Q: What does HSE06 give for FeTa2O6 [C2/m]?
A: The density ρ is 7.603 g/cm3, the mean NN distance is 1.880 Å, the lattice constant a is 9.845 Å, the lattice constant b is 3.780 Å, the unit-cell edge length c is 6.653 Å and the conventional-cell β is 115.0 degrees.
Measurements on FeTa2O6 (skogbolite, tetragonal, P42/mnm) find a density of 7.8 g/cm³ (specific gravity of mineral).

Q: What does r2SCAN give for Y2Au2Zn2Hg [C2/m]?
A: The density ρ is 10.48 g/cm3, the mean NN distance is 2.691 Å, the lattice constant a is 9.877 Å, the lattice constant b is 4.580 Å, the unit-cell edge length c is 6.590 Å and the conventional-cell β is 106.2 degrees.

Task: estimate the PBEsol result for ordered NaCdAs0.75P0.25 [#215].
Answer: density ρ 4.902 g/cm3, mean NN distance 2.780 Å, lattice constant a 6.464 Å, average distance d_avg from As to the 8 nearest atoms 2.808 Å and average distance d_avg from P to the 8 nearest atoms 2.771 Å

Task: estimate the r2SCAN result for ordered Ba0.5Sr0.5PtTe [#44].
Answer: density ρ 8.622 g/cm3, mean NN distance 2.930 Å, lattice constant a 4.639 Å, lattice constant b 18.00 Å, unit-cell edge length c 8.029 Å and average distance d_avg from Ba to the 12 nearest atoms 3.508 Å

Q: What does HSE06 give for LaAlSiO5 [C2/c]?
A: The density ρ is 4.977 g/cm3, the mean NN distance is 1.759 Å, the lattice constant a is 6.598 Å, the lattice constant b is 8.774 Å, the unit-cell edge length c is 6.759 Å and the conventional-cell β is 110.9 degrees.

Task: estimate the PBEsol result for TaNbMnRu3 [#139].
Answer: density ρ 11.83 g/cm3, mean NN distance 2.659 Å, lattice constant a 4.431 Å, unit-cell edge length c 18.08 Å, average distance d_avg from Ta to the 14 nearest atoms 2.872 Å and average distance d_avg from Nb to the 14 nearest atoms 2.872 Å

Q: What does r2SCAN give for Cu2ZnGeTeSe3 [#1]?
A: The density ρ is 5.662 g/cm3, the mean NN distance is 2.430 Å, the lattice constant a is 5.707 Å, the lattice constant b is 5.712 Å, the unit-cell edge length c is 6.934 Å and the average distance d_avg from Te to the 4 nearest atoms is 2.576 Å.

Q: What does r2SCAN give for Sr4Ag [#69]?
A: The density ρ is 3.402 g/cm3, the mean NN distance is 3.664 Å and the average distance d_avg from Ag to the 8 nearest atoms is 3.416 Å.